First-principles data

[LAK on r2SCAN geometries] non-crystalline In–Ga–Zn oxide with [In]:[Ga]:[Zn] = 2:3:1, In atom (bonded to 6 O; 3.47 Å from the defect) at interstitial H (charge -1; as H on metal; nearest metals Ga at 1.6 Å, In at 2.0 Å, Zn at 3.0 Å, Ga at 3.1 Å and In at 3.5 Å) (remark: such values missed their lab check, which had only other elements; a learned potential made the glass; usually not the lowest form at this charge; includes a lasting rearrangement of the glass): C_Q(¹¹⁵In) = 172 MHz